[optB88-vdW//rev-vdW-DF2] RhCp(CO)2 adsorbed on Rh(111) precovered with 1.3 (Cp) per nm², 1.57 nm² of surface per periodic cell (remark: the same calculation in rev-vdW-DF2 missed its lab check on clean surfaces; it may split as it lands): chemisorption or physisorption energy (negative if bound) = -3.28 eV
[CCSD(T)-corrected RPA+rSE//r2SCAN+rVV10] EtSH adsorbed on β-Si3N4(0001) with 6.0 OH and 6.0 NH per nm², intact molecule, surface coverage 0.67 nm^-2 (remark: not checked against measurements; the surface is metastable, as it has a lower form): E_slab+ads − E_slab − E_ads,free = -0.46 eV